Computed values

Ba7SnW16O48 in Cm; DFT-r2SCAN; net spin moment: 0.00 μB/atom